Computed values

When the (V_Ga + H_i) complex in 3C-GaP (in its lowest form at each charge) is calculated with HSE (remark: it may have changed its form; not checked against measurements), the (0/-1) transition level above the valence band maximum under -2% biaxial (001) in-plane strain, for the lowest-energy orientation is 0.340 eV.

When interstitial Ca in diamond cubic Si [Fd-3m] (in its lowest form at each charge) is calculated with HSE (remark: the spin is unsure; a charge isn't stable at this strain), the (+1/0) transition level above the valence band maximum under -2% biaxial (001) in-plane strain, for the lowest-energy orientation is 0.921 eV, the defect level E(+1/0) − E_v in the most stable orientation, uniaxially stressed along [110] to -1% strain is 1.041 eV and the defect level E(+1/0) − E_v in the most stable orientation, uniaxially stressed along [110] to +1% strain is 1.097 eV.